Computed values

RbRuF6 [R-3m], (11-20) surface, 11.7 Å film by SOGGA -> IP 7.38 eV
tetragonal CsAuH3(1 0 0) slab [I4/mmm], 9.3 Å film by r²SCAN -> IP 5.47 eV
orthorhombic SnSi2Ge3(1 1 0) slab [Cmc2_1], 7.9 Å film, hydrogen-capped by HSE -> IP 5.04 eV
RhTeBr [C2/m], sheet, 2 layers by TASK -> IP 5.28 eV